trigonal HoErCBr2 (P3m1) was studied in r2SCAN+rVV10 shifted to the HSE06 gap, where its refractive index at 589 nm (across c) equals 2.53 and its refractive index at 589 nm (along c) equals 2.62.